DFT results

trigonal InSiS₃ in P-31m, -1% biaxial strain in the (0001) plane; rVV10 (remark: without LO-TO splitting); ω_max(Γ) 554 cm-1
tetragonal Al₂Pt₂VTa in P-4m2; HSE06; density 10.75 g/cm³; mean distance to the closest neighbouring atom 2.561 angstrom; mean separation ⟨d⟩ between tantalum and its 4 closest neighbors 2.593 angstrom; mean separation ⟨d⟩ between vanadium and its 4 closest neighbors 2.546 angstrom